Computed values

Calculations on Na4MnSbO6 (P1) with HSE yield a theoretical smallest direct gap of 2.90 eV and a theoretical band gap with SOC of 2.85 eV. Calculations on C6H12Cl4Hg2N4 (Fddd) with HSE yield a theoretical smallest direct gap of 3.77 eV, a theoretical band gap with SOC of 3.73 eV and a theoretical lowest direct bandgap including spin-orbit interaction of 3.76 eV. Calculations on BaFeN2 (C2/c) with HSE yield a theoretical smallest direct gap of 1.23 eV. Calculations on Ga3V8Mo4S24 (P1) with HSE yield a theoretical smallest direct gap of 1.27 eV. With HSE, we obtain for CsRb2OsO4 (I-4m2) a theoretical smallest direct gap of 1.76 eV. With r2SCAN+U+rVV10, we obtain for RbCrSnCl6 (P312) a theoretical smallest direct gap of 1.85 eV and a theoretical band gap with SOC of 1.83 eV. With HSE, we obtain for Ge3(PO4)F3 (R3) a theoretical smallest direct gap of 5.72 eV and a theoretical band gap with SOC of 5.57 eV. Calculations on KNp(AsO4)2 (C2/m) with HSE yield a theoretical smallest direct gap of 2.98 eV. Calculations on Ba2BiRuO6 (Fm-3m) with HSE yield a theoretical smallest direct gap of 1.52 eV. Calculations on AuAmBr6 (C2/m) with HSE yield a theoretical smallest direct gap of 1.26 eV. With HSE, we obtain for Fe(OH)Cl (P2_1/c) a theoretical smallest direct gap of 4.04 eV. With HSE, we obtain for K2HBr (Pnma) a theoretical smallest direct gap of 4.94 eV and a theoretical band gap with SOC of 4.69 eV.